First-principles data

One impact of a neutral 25 eV Ar atom on fluorinated monoclinic HfO2(-111), with 18.3 F per nm² (incident at 55° from the normal, on a line that passes 1.61 Å from F 1.2 Å above the top and 1.79 Å from F 0.3 Å above the top, slab at 0 K, depths below the host's highest atom, negative above it) was studied in r²SCAN molecular dynamics (remark: one trajectory, not a mean), where its distance between the projectile and the closest atom at time 1.2 fs equals 3.25 Å, its distance between the projectile and the closest atom at time 7.1 fs equals 2.88 Å, its distance between the projectile and the closest atom at time 13 fs equals 2.63 Å, its distance between the projectile and the closest atom at time 18.9 fs equals 2.54 Å, its distance between the projectile and the closest atom at time 24.9 fs equals 2.59 Å and its distance between the projectile and the closest atom at time 30.8 fs equals 2.14 Å.
Within r²SCAN molecular dynamics, one impact of a neutral 25 eV H atom on adsorbate-free buckled-dimer Si(100)-p(2×2) surface (0° off-normal, 0 K slab, initial line of flight 1.79 Å from Si in the top layer and 0.84 Å from Si at z = 1.4 Å, depth z positive into the slab from the outermost host atom) (remark: the pseudopotentials make the closest collision's repulsion too low; one trajectory, not a mean) is found to have a distance between the projectile and the closest atom at time 60.9 fs of 3.07 Å.